Computed values

B3LYP-D4/C-PCM run on first transition state for Si-N bond cleavage in the silicon nitride cluster model Si(OH)₃-NH₂ by H₃PO₄ in water, no further explicit waters, etchant at 1 mol/L, associative path; at this point: Si-O forms finished: Si–N distance to the leaving group = 1.826 angstrom, magnitude of the imaginary wavenumber = 58 cm-1, Si-O distance (forming bond) = 2.980 angstrom, forming bond–leaving group bond angle = 165 degrees
B3LYP-D4/C-PCM run on TS3 (Si–N bond cleavage, Si nitride model cluster Si(NH₂)₂(OH)-N(SiH₃)₂, aqueous H₂PO₄⁻ etchant), 3 further explicit waters, etchant at 1 mol/L, associative path; at this point: H transfer finished: Si–N distance to the leaving group = 1.955 angstrom, magnitude of the imaginary wavenumber = 1041 cm-1
B3LYP-D4/C-PCM run on second saddle point on the hydrolysis pathway of the Si-N bond of Si(NH₂)₂(OH)-NHSiH₃, a Si3N4 cluster model, in water, no further explicit waters, etchant at 1 mol/L, associative path; at this point: Si-N breaks and H transfer finished: Si–N distance to the leaving group = 2.031 angstrom, magnitude of the imaginary wavenumber = 1484 cm-1
ωB97X-D3(BJ) run on gas-phase reaction SiHCl₂NH₂ + NH₃ → SiCl₂(NH₂)₂ + H₂ finished: r(Si–N) for the bond formed in the first product = 1.69 angstrom, Mayer bond order of the new Si-N bond in the first product = 1.29, first product's Hirshfeld charge on silicon = 0.42 e, d(H–H) of the new bond in the second product = 0.76 angstrom, Mayer bond order between the two newly bonded H atoms of the second product = 1.00